DFT results

Ta2N in P-3m1, randomly placed W atoms on Ta sites, 3.0 per 100 lattice sites, or 5% of the Ta sites, atoms at rest, averaged over directions
functional: LDA + Kubo-Greenwood on PBEsol geometries
remark: not checked against measurements; the extrapolation to zero broadening is over 20% unsure
residual resistivity: 8.0 μΩ cm
residual resistivity per defect concentration: 2.6 μΩ cm per % of sites

tungsten silicide in I4/mmm, No. 139, random distribution of Ge on the Si sublattice, Si-site fraction 18%, overall site fraction 12.2/100, no phonons, direction-averaged
functional: r²SCAN + Kubo-Greenwood on PBEsol geometries
remark: not checked against measurements; the extrapolation to zero broadening is over 20% unsure; the cells have too few levels near the Fermi level for a sure extrapolation; unreliable and perhaps mostly an artifact, as the method gives even the perfect crystal a sizable resistivity; the host has few or slow carriers, so it may be off severalfold
residual resistivity: 2.7 μΩ cm
residual resistivity per defect concentration: 0.22 μΩ cm per % of sites